First-principles data

Crystal  Space group  Functional  Electronic DOS at the Fermi energy [per eV per atom]
Y3Ni2PdAl3  P-62m  DFT-r2SCAN  0.76